Q: What does HSE06+D3(BJ)//r²SCAN+rVV10 give for a 4-atom manganese cluster adsorbed on the α-cristobalite SiO2(101) surface bearing 2.4 trimethylsiloxy and 2.4 OH groups per nm² (putative global minimum, unreacted with the surface) (remark: the same calculation in r2SCAN+rVV10 missed its lab check; an atom lies within the surface; may include a change of the surface itself; includes the cost of raising sunken adatoms to the surface; rests on an intact structure that is metastable against reacting with the surface; its magnetic state differs between methods)?
A: The E_b/n relative to isolated adatoms (positive = attractive) is 0.38 eV.

Q: What does rev-vdW-DF2 give for a 2-atom Fe cluster on Si(100)-(2×1), with one H on each dimer atom (lowest form found, including any reaction with the surface) (remark: the same calculation in r2SCAN+rVV10 missed its lab check; an atom lies within the surface; the lowest form lies wholly beneath the top layer; it reacts with the surface, and a lower structure may well be missing)?
A: The E_b/n relative to isolated adatoms (positive = attractive) is 0.11 eV, the per-atom energy with the bulk metal as zero is 1.58 eV and the E_b = (E_slab + n E_atom − E_cluster/slab)/n is 3.46 eV.

Task: estimate the HSE06+D3(BJ)//r²SCAN+rVV10 result for a 6-atom Au cluster on the hydroxylated m-HfO2 (-111) surface, with terminal and bridging OH coverages of 2.3 and 2.3 nm⁻² (putative global minimum, unreacted with the surface) (remark: the same calculation in r2SCAN+rVV10 missed its lab check; rests on an intact structure that is metastable against reacting with the surface; the flat form isn't level).
Answer: E_b/n relative to isolated adatoms (positive = attractive) 1.42 eV, E_b = (E_slab + n E_atom − E_cluster/slab)/n 2.42 eV and energy required to break up into separate 4- and 2-atom clusters on the surface 0.39 eV

Q: What does r²SCAN+rVV10 give for Pd_2 cluster on the clean distorted cubic TaN(100) surface (putative global minimum, unreacted with the surface) (remark: this method missed its lab check; the slab's magnetism may be an artefact; a soft, vacancy-free slab, unlike the real crystal)?
A: The E_b/n relative to isolated adatoms (positive = attractive) is 0.18 eV, the energy required to detach a single atom from the cluster onto the bare surface as an isolated adatom is 0.36 eV and the E_b = (E_slab + n E_atom − E_cluster/slab)/n is 3.52 eV.

Task: estimate the HSE06+D3(BJ)//r²SCAN+rVV10 result for a cluster of 2 Nb atoms on adsorbate-free Ge(100) in the p(2×2) buckled-dimer reconstruction (putative global minimum, unreacted with the surface) (remark: the same calculation in r2SCAN+rVV10 missed its lab check; may include a change of the surface itself; rests on an intact structure that is metastable against reacting with the surface).
Answer: E_b/n relative to isolated adatoms (positive = attractive) -0.11 eV, energy required to detach a single atom from the cluster onto the bare surface as an isolated adatom -0.21 eV and E_b = (E_slab + n E_atom − E_cluster/slab)/n 5.42 eV

Q: What does r²SCAN+rVV10 give for a 4-atom Zn cluster on bare InP(110) (lowest form found, unreacted with the surface) (remark: this method missed its lab check; the intact adatom is only metastable; the flat form isn't level)?
A: The E_b/n relative to isolated adatoms (positive = attractive) is 0.00 eV.

Q: What does r²SCAN+rVV10 give for W_5 cluster supported on a WS2 monolayer (putative global minimum, unreacted with the surface) (remark: this method missed its lab check; the intact adatom is only metastable; rests on an intact structure that is metastable against reacting with the surface)?
A: The E_b/n relative to isolated adatoms (positive = attractive) is 3.18 eV and the energy required to detach a single atom from the cluster onto the bare surface as an isolated adatom is 4.03 eV.

Q: What does DFT-PBEsol give for Ag_3 cluster supported on a MoSe2 monolayer (putative global minimum, unreacted with the surface) (remark: the same calculation in r2SCAN+rVV10 missed its lab check; the program warned about an electronic state)?
A: The E_b/n relative to isolated adatoms (positive = attractive) is 0.72 eV, the energy required to detach a single atom from the cluster onto the bare surface as an isolated adatom is 1.06 eV, the per-atom energy with the bulk metal as zero is 1.55 eV and the E_b = (E_slab + n E_atom − E_cluster/slab)/n is 1.53 eV.

Task: estimate the r²SCAN+rVV10 result for cluster of 2 Zn atoms on Ag(111) (putative global minimum, unreacted with the surface) (remark: this method missed its lab check).
Answer: E_b/n relative to isolated adatoms (positive = attractive) 0.07 eV, energy required to detach a single atom from the cluster onto the bare surface as an isolated adatom 0.14 eV, per-atom energy with the bulk metal as zero 0.54 eV and E_b = (E_slab + n E_atom − E_cluster/slab)/n 1.15 eV

Task: estimate the HSE06+D3(BJ)//r²SCAN+rVV10 result for Zn cluster with 2 atoms on a free-standing MoS2 single layer containing V_S at one in 16 top S sites (putative global minimum, unreacted with the surface) (remark: the same calculation in r2SCAN+rVV10 missed its lab check; each separated part has a vacancy of its own; the flat form isn't level).
Answer: E_b/n relative to isolated adatoms (positive = attractive) -0.22 eV and energy required to detach a single atom from the cluster onto the bare surface as an isolated adatom -0.45 eV

Task: estimate the r²SCAN+rVV10 result for cluster of 4 Nb atoms on Ta(110) (putative global minimum, unreacted with the surface) (remark: this method missed its lab check).
Answer: E_b/n relative to isolated adatoms (positive = attractive) 0.50 eV, energy required to detach a single atom from the cluster onto the bare surface as an isolated adatom 0.77 eV, per-atom energy with the bulk metal as zero 0.44 eV, E_b = (E_slab + n E_atom − E_cluster/slab)/n 6.32 eV and energy required to break up into separate 2- and 2-atom clusters on the surface 0.93 eV

Task: estimate the r²SCAN+rVV10 result for an adsorbed Ti_2 cluster on the clean (001) surface of C54-type TiSi2 (lowest-energy isomer located, incl. any surface reaction) (remark: this method missed its lab check; may include a change of the surface itself; it reacts with the surface, and a lower structure may well be missing; the thin slab distorts; the surface is metastable, as it has a lower form).
Answer: E_b/n relative to isolated adatoms (positive = attractive) -1.39 eV, per-atom energy with the bulk metal as zero -0.94 eV and E_b = (E_slab + n E_atom − E_cluster/slab)/n 5.81 eV

Task: estimate the DFT-PBEsol result for a 2-atom Mg cluster on bare TiC(100) (lowest form found, unreacted with the surface) (remark: the same calculation in r2SCAN+rVV10 missed its lab check).
Answer: E_b/n relative to isolated adatoms (positive = attractive) 0.36 eV, energy required to detach a single atom from the cluster onto the bare surface as an isolated adatom 0.71 eV, per-atom energy with the bulk metal as zero 0.38 eV and E_b = (E_slab + n E_atom − E_cluster/slab)/n 1.33 eV

Q: What does r²SCAN+rVV10 give for a 5-atom Pt cluster on monolayer MoTe2 (lowest form found, unreacted with the surface) (remark: this method missed its lab check)?
A: The E_b/n relative to isolated adatoms (positive = attractive) is 0.58 eV, the energy required to detach a single atom from the cluster onto the bare surface as an isolated adatom is 0.67 eV, the per-atom energy with the bulk metal as zero is 1.92 eV, the E_b = (E_slab + n E_atom − E_cluster/slab)/n is 4.19 eV and the energy required to break up into separate 3- and 2-atom clusters on the surface is 2.17 eV.

Task: estimate the DFT-PBEsol result for a 4-atom Re cluster on Mo(110) (lowest form found, unreacted with the surface) (remark: the same calculation in r2SCAN+rVV10 missed its lab check).
Answer: E_b/n relative to isolated adatoms (positive = attractive) 0.39 eV, energy required to detach a single atom from the cluster onto the bare surface as an isolated adatom 0.87 eV, per-atom energy with the bulk metal as zero 1.10 eV, E_b = (E_slab + n E_atom − E_cluster/slab)/n 7.69 eV and energy required to break up into separate 2- and 2-atom clusters on the surface 1.23 eV

Task: estimate the RPBE result for Nb_3/F-TiN(111) (full F layer on the next N sites) (lowest-energy isomer located, incl. any surface reaction) (remark: the same calculation in r2SCAN+rVV10 missed its lab check; it reacts with the surface, and a lower structure may well be missing; an idealized termination).
Answer: E_b/n relative to isolated adatoms (positive = attractive) 1.86 eV, per-atom energy with the bulk metal as zero 1.95 eV and E_b = (E_slab + n E_atom − E_cluster/slab)/n 4.43 eV

Q: What does DFT-PBEsol give for a 2-atom Bi cluster on bare rutile TiO2(110) (lowest form found, unreacted with the surface) (remark: the same calculation in r2SCAN+rVV10 missed its lab check; depends on the slab's thickness)?
A: The E_b/n relative to isolated adatoms (positive = attractive) is 0.87 eV, the energy required to detach a single atom from the cluster onto the bare surface as an isolated adatom is 1.74 eV and the E_b = (E_slab + n E_atom − E_cluster/slab)/n is 1.91 eV.

Q: What does r²SCAN+rVV10 give for Nb_4 adsorbed on pristine β-Si3N4(0001) (putative global minimum, unreacted with the surface) (remark: this method missed its lab check; an atom lies within the surface; rests on an intact structure that is metastable against reacting with the surface; the surface is metastable, as it has a lower form)?
A: The E_b/n relative to isolated adatoms (positive = attractive) is -0.32 eV and the energy required to detach a single atom from the cluster onto the bare surface as an isolated adatom is 0.07 eV.

Q: What does RPBE give for the RuAl(110)-supported Ag_3 cluster (bare support) (putative global minimum, unreacted with the surface) (remark: the same calculation in r2SCAN+rVV10 missed its lab check)?
A: The E_b/n relative to isolated adatoms (positive = attractive) is 0.08 eV, the energy required to detach a single atom from the cluster onto the bare surface as an isolated adatom is 0.08 eV, the per-atom energy with the bulk metal as zero is -0.06 eV and the E_b = (E_slab + n E_atom − E_cluster/slab)/n is 2.08 eV.

Q: What does r²SCAN+rVV10 give for cluster of 2 Ta atoms on Pt(111) (putative global minimum, unreacted with the surface) (remark: this method missed its lab check; the program warned about an electronic state)?
A: The E_b/n relative to isolated adatoms (positive = attractive) is -0.48 eV, the energy required to detach a single atom from the cluster onto the bare surface as an isolated adatom is -0.96 eV, the per-atom energy with the bulk metal as zero is 0.47 eV and the E_b = (E_slab + n E_atom − E_cluster/slab)/n is 7.83 eV.

Q: What does DFT-PBEsol give for the IrO2(110)-supported Mo_3 cluster (bare support) (putative global minimum, unreacted with the surface) (remark: the same calculation in r2SCAN+rVV10 missed its lab check; may include a change of the surface itself; rests on an intact structure that is metastable against reacting with the surface; the thin slab distorts)?
A: The E_b/n relative to isolated adatoms (positive = attractive) is 0.54 eV, the energy required to detach a single atom from the cluster onto the bare surface as an isolated adatom is 0.35 eV, the per-atom energy with the bulk metal as zero is 0.93 eV and the E_b = (E_slab + n E_atom − E_cluster/slab)/n is 6.19 eV.

Task: estimate the r²SCAN+rVV10 result for a 4-atom Fe cluster on monolayer h-BN (lowest form found, unreacted with the surface) (remark: this method missed its lab check).
Answer: E_b/n relative to isolated adatoms (positive = attractive) 1.73 eV, energy required to detach a single atom from the cluster onto the bare surface as an isolated adatom 2.85 eV, per-atom energy with the bulk metal as zero 2.77 eV, E_b = (E_slab + n E_atom − E_cluster/slab)/n 2.11 eV and energy required to break up into separate 2- and 2-atom clusters on the surface 3.63 eV

Q: What does r²SCAN+rVV10 give for cluster of 4 Mn atoms on Cu(100) (putative global minimum, unreacted with the surface) (remark: this method missed its lab check)?
A: The E_b/n relative to isolated adatoms (positive = attractive) is 0.26 eV, the energy required to detach a single atom from the cluster onto the bare surface as an isolated adatom is 0.43 eV, the E_b = (E_slab + n E_atom − E_cluster/slab)/n is 3.08 eV and the energy required to break up into separate 2- and 2-atom clusters on the surface is 0.45 eV.

Q: What does HSE06+D3(BJ)//r²SCAN+rVV10 give for the AlN(10-10)-supported Fe_2 cluster (bare support) (putative global minimum, unreacted with the surface) (remark: the same calculation in r2SCAN+rVV10 missed its lab check)?
A: The E_b/n relative to isolated adatoms (positive = attractive) is -0.05 eV, the energy required to detach a single atom from the cluster onto the bare surface as an isolated adatom is -0.09 eV and the E_b = (E_slab + n E_atom − E_cluster/slab)/n is 2.41 eV.